Simulation summary

According to DFT-HSE06, Cu2HgSiTeS3 (Cm) has a volume of 21.6 Å³/atom.
According to DFT-r2SCAN, Ni3Pt4Zn (I4/mmm) has a volume of 13.4 Å³/atom.